At the HSE06 on r2SCAN geometries level, an extra Tl atom in porous organosilicate dielectric (SiCOH) with 2 CH3 : 3 Si (EF at midgap) (remark: not checked against measurements; the glass is a bond-switching model) shows an energetically favoured charge state of 1 e.
According to r2SCAN+rVV10, the etch step *Ga + *NH2 + HF(g) + H2O(g) → *Ga-F + H2O(g) + NH3(g) (HF turning NH2 into NH3, with H2O as the proton's relay) on (10-10) surface of GaN with one NH2 bonded to each outermost gallium atom and one H to each outermost nitrogen atom (cell area 0.99 nm²) has a Δμ⊥ per cell (outward positive, post-step minus pre-step surface, any gas product gone) of -0.14 e Å.
At the rev-vdW-DF2 level, the band of the scissor of NH2 bonded to N and Rh (one mode per cell) at the reacting site after the step N2H4 → NHNH2* + H* (N2H4 dissociates at a bond to H) on Rh(111) with no preadsorbed species (1.0 nm² surface cell) (remark: not checked against measurements; the product may have lower forms) shows an infrared band strength per cell for out-of-plane polarisation of 16 km/mol.
According to DFT (r2SCAN), a pair made of an oxygen-for-nitrogen substitution and an oxygen-for-nitrogen substitution in wurtzite AlN (P63mc, #186) (charge 0, C1 symmetry, atom: the defect's O with the longer distance to its nearest Al, with 3 Al as neighbours) has an Einstein frequency along the stiffest axis (all other atoms fixed) of 607 cm-1, an Einstein wavenumber along the intermediate principal axis (all other atoms fixed) of 544 cm-1 and an Einstein wavenumber along the softest principal axis (all other atoms fixed) of 365 cm-1.
According to r2SCAN ΔSCF on r2SCAN+rVV10 geometries, a surface Pt atom (bonded to 9 Pt, and to Si of the adsorbate; 0.2 Å above the adsorbate-free surface's top heavy atom) beside reacted SiMe3(NHSiMe3) (split into C5H16NSi2 (on Pt) and CH3 (on Pt)) on bare (111)-oriented platinum surface (adsorbed at an areal density of 0.94/nm²) (remark: its lab check passed, but had no case like this; other products may be lower) has a Pt 4f7/2 core-level binding energy relative to EF (calibrated against one experimental peak) of 71.49 eV, a XPS chemical shift of Pt 4f7/2 from the substrate component of 0.42 eV, an initial-state term of ΔEB(Pt 4f7/2) relative to the substrate line of -0.07 eV and a Pt 4f7/2 core-level shift from the substrate line (final-state part only) of 0.49 eV.
According to optB88-vdW//rev-vdW-DF2, MoOCl3* on Si-precovered Mo(110), 10.7 Si nm⁻² (supercell area of 1.12 nm²) (remark: the same calculation in rev-vdW-DF2 missed its lab check on clean surfaces; the surface itself rearranges; an adsorbed state may be short-lived; it may split as it lands) has an adsorption energy difference from the bare surface (positive if weaker) of 2.89 eV.
According to ωB97M-V//r2SCAN+rVV10, ZrCl4 on fluorinated MgO(111) whose bridging F density is 13.1 nm⁻² (molecular adsorption, coverage 1.09 nm⁻²) (remark: not checked against measurements) has an adsorption energy (negative if bound) of -0.40 eV.
According to RPBE//rev-vdW-DF2, N2O* dissociation to N2* and O* on the Ir(111) surface with 1.9 preadsorbed EtCp ligands per nm² (supercell area of 1.61 nm²) (remark: not checked against measurements) has a reaction energy relative to isolated adsorbed species, without coadsorbate interactions of -1.75 eV.